Calculated properties

According to rev-vdW-DF2, the sulfur atom adsorbed on the Al/Ni termination of NiAl(110) (sulfur coverage of 1.4 nm⁻², most stable position) has a height of S above the clean surface's top atoms of 1.39 Å, a distance from S to the nearest Ni of 2.25 Å, a distance from S to the nearest Al of 2.45 Å and a Bader charge of S of -1.05 e.
According to rev-vdW-DF2, S_Si in CsCl-type RuSi(110) (Ru/Si termination, site depth 2.1 Å) has a height of S above the clean surface's top atoms of -1.88 Å, a displacement of S from the lattice site of 0.22 Å, a distance from S to the nearest Ru of 2.27 Å, a Bader charge of S of -0.33 e and a largest displacement of a host atom of 0.14 Å.
According to rev-vdW-DF2, Al/Sc-terminated Al₃Sc(111) with one outermost Al atom replaced by S (remark: metastable, as the impurity lies lower away from the site) has a height of S above the clean surface's top atoms of 0.10 Å, a displacement of S from the lattice site of 0.68 Å, a distance from S to the nearest Al of 2.56 Å, a distance from S to the nearest Sc of 2.77 Å, a Bader charge of S of -1.42 e and a largest displacement of a host atom of 0.22 Å.
According to rev-vdW-DF2, substitutional S at the Al site 2.2 Å below the Al/Rh-terminated RhAl(110) surface has a height of S above the clean surface's top atoms of -1.81 Å, a displacement of S from the lattice site of 0.37 Å, a distance from S to the nearest Rh of 2.25 Å, a Bader charge of S of -0.33 e and a largest displacement of a host atom of 0.17 Å.
At the rev-vdW-DF2 level, S substituting for one Pd atom at a depth of 3.9 Å in Pd(100) shows a height of S above the clean surface's top atoms of -3.22 Å, a displacement of S from the lattice site of 0.67 Å, a distance from S to the nearest Pd of 2.37 Å, a Bader charge of S of -0.13 e and a largest displacement of a host atom of 0.09 Å.